{"compound": "Ni3As4O6F6", "space_group": "I-43m", "method": "PBE+U", "E_f [eV/atom]": -1.9}
{"compound": "MoRuSi", "space_group": "F-43m", "method": "DFT (LDA)", "E_f [eV/atom]": -0.2}